Simulation summary

Crystal & Space group & Case & Theory & Remark & log10 of the diffusion coefficient in m²/s at 100 °C & log10 of the diffusion coefficient in m²/s at 400 °C & log10 of the diffusion coefficient in m²/s at 800 °C & Diffusion activation energy Q (from the slope of the Arrhenius plot at 400 °C) [eV] & Base-10 logarithm of the Arrhenius prefactor for diffusion in m²/s at 400 °C \\
\hline
hexagonal TaN & P$\bar{6}$2m, hexagonal & H$_\text{i}$ migration, ∥ (001) plane, direction of lowest diffusivity, no quantum tunneling & r2SCAN+rVV10 + harmonic transition-state theory on rescaled r2SCAN geometries and vibrations & not checked against measurements & -49.0 & -29.8 & -20.9 & 3.19 & -5.9 \\
tetragonal CuAl$_{2}$ & I4/mcm, tetragonal & Ar$_\text{i}$ migration, parallel to [001], where diffusion is fastest & PBEsol + harmonic transition-state theory on rescaled r2SCAN geometries and vibrations & not checked against measurements; the small cell strains the interstitial, raising its energy; the small cell strains the saddle, raising its energy; one saddle of the network is mostly a move of host atoms, with an assumed prefactor; most of the impurity would be trapped at vacancies, so a measured diffusivity would be lower & -8.2 & -7.7 & -7.5 & 0.08 & -7.1 \\
hexagonal Os & P6$_{3}$/mmc, hexagonal & O$_\text{i}$ migration, parallel to [001], where diffusion is fastest & r2SCAN + harmonic transition-state theory & this method missed its lab check on diffusivities; most of the impurity would be trapped at vacancies, so a measured diffusivity would be lower; reaching this path from the most stable site may cost more & -27.7 & -18.2 & -13.9 & 1.57 & -6.5 \\
RuSi & Pm-3m & F migration by the interstitial mechanism & RPBE + harmonic transition-state theory on rescaled r2SCAN geometries and vibrations & not checked against measurements; most of the impurity would be trapped at vacancies, so a measured diffusivity would be lower & -14.7 & -11.1 & -9.5 & 0.60 & -6.7 \\